DFT results

Compound; Symmetry; Case; Theory; Remark; Result; observed
scandium vanadium oxide Sc₇V₉O₂₄; #1; -; r²SCAN+U; -; E_f(V_O) at the surface 4.79 eV; -
titanium monosulfide (TiS); #187; -; r²SCAN; -; "crystallographic density D_x 4.47 g cm⁻³; ΔE vs. competing phases -125 meV/atom; crystal binding energy relative to isolated atoms 5.45 eV atom⁻¹; electronic DOS g(E_F) 0.15 per eV per atom"; TiS (P63/mmc): density = 4.57 g/cm³ (x-ray)
barium cobalt oxide Ba₂CoO₄; #62; -; HSE06; -; calculated energy band gap 3.2 eV; -
Sr2GaSnN; P21/m; -; r²SCAN+rVV10; -; mean atomic volume 25 Å³ per atom; -
TaS5; P21/m; -; r²SCAN+D4; -; mean atomic volume 22 Å³ per atom; -
strontium calcium phosphide Sr₂CaP₂; #62; (1 0 1)-oriented surface; r²SCAN; -; E_vac − E_VBM 2.2 eV; -
strontium thorium arsenide SrTh₃As₄; #47; (0 1 0)-oriented surface; r²SCAN+rVV10; -; γ_surf 0.9 J/m^2; -
AgCu2TaS4; P-42m; (001) surface; r²SCAN; -; γ_surf 0.4 J/m^2; -
Zr-Ni-Sn compound Zr₅NiSn₃; #193; (0001)-oriented surface, non-spin-polarized; r²SCAN; -; γ_surf 1.5 J/m^2; -
rubidium chromium fluoride Rb₂CrF₈; #62; -; r²SCAN+rVV10; -; bulk elastic modulus 30 GPa; -
Ni-Zn compound Ni₁₃Zn₃; #139; (1 0 1)-oriented surface; r²SCAN; -; γ_surf 2.1 J/m^2; -
Zr-Rh compound ZrRh; #63; (0 1 0)-oriented surface; r²SCAN; -; work function φ 3.9 eV; -
Ru-Mo-Al compound Ru₂MoAl; #225; -; r²SCAN; -; "shear modulus 122 GPa; modulus of elasticity 317 GPa"; -
Lu₃₁AlO₃₂(O₂)₁₆; #8; -; r²SCAN; -; magnetic moment per atom 0.0 μ_B/atom; -
CuB₁₁S₁₂O₅₄; #1; -; HSE06; -; calculated energy band gap 1.9 eV; -
MnSb2S4; Pnma; -; HSE06; -; calculated smallest direct band-gap energy E_g,dir 1.76 eV; -
tantalum telluride Ta₅Te₂; #139; (0 0 1)-oriented surface; rev-vdW-DF2; -; work function φ 4.1 eV; -
AgSnTe2; R-3m; (01-12) surface; r²SCAN+rVV10; perhaps lowered by a distortion; γ_surf 0.6 J/m^2; -
CaYIn6; P4/mmm; -; r²SCAN; -; mean atomic volume 25 Å³ per atom; -
Ag8In3; P21/m; (010) surface; r²SCAN; -; work function φ 4.4 eV; -
Zr-Ga compound Zr₂Ga₃; #43; (1 3 1)-oriented surface; r²SCAN+rVV10; -; γ_surf 2.0 J/m^2; -
zirconium aluminum carbide Zr₄AlC₃; #194; (10-10)-oriented surface; r²SCAN; -; work function φ 3.3 eV; -
La16Ni7MnIr8O48; P-1; -; r²SCAN+U; -; mean atomic volume 12 Å³ per atom; -
P2Te2O9; Cc; -; r²SCAN+rVV10; -; E_f -1.8 eV atom⁻¹; formation enthalpy = -2264.4 kJ/mol (298 K)
mercury beryllium telluride HgBeTe₂; #122; -; HSE06+D3; -; magnetic moment per atom 0.0 μ_B/atom; -
palladium germanide Pd₂₁Ge₈; #88; -; r²SCAN; -; E_f -0.5 eV atom⁻¹; -
strontium arsenate (Sr₃(AsO₄)₂); #166; -; r²SCAN; -; "crystallographic density D_x 4.96 g cm⁻³; ΔE vs. competing phases -162 meV/atom; crystal binding energy relative to isolated atoms 5.12 eV atom⁻¹"; -
LiNi3AlO5; C2/m; (151) surface; r²SCAN+U; -; E_vac − E_VBM 5.2 eV; -
lanthanum niobium vanadium oxide La₈NbV₇O₃₂; #1; (1 1 1)-oriented surface; r²SCAN; -; γ_surf 0.6 J/m^2; -
barium hafnium sulfide Ba₆Hf₅S₁₆; #139; -; a learned potential, harmonic, on a structure that the potential relaxed and DFT didn't; -; "lowest zone-center optical phonon frequency (MLIP, imaginary shown as negative) 22 cm⁻¹; ML-potential frequency of the top Gamma-point phonon excluding the LO shift 434 cm⁻¹; lowest vibrational wavenumber among modes that double the unit cell (machine-learned force field, negative when imaginary) -96 cm⁻¹; wavenumber of the largest imaginary mode from a machine-learned force field (written as negative, 0 if absent) -96 cm⁻¹; upper limit of the phonon spectrum predicted by an ML potential 480 cm⁻¹"; -
Sc-Rh-Pt compound ScRh₁₆Pt₇; #8; (1 1 1)-oriented surface; r²SCAN; -; γ_surf 2.4 J/m^2; -
niobium iridium germanide NbIrGe; #62; interstitial O; LDA; -; "single-atom oxygen binding energy in the host 1.20 eV; relaxation volume of one O interstitial 7.8 Å³; O-induced change in net cell magnetic moment (one atom added) 0.00 μ_B"; -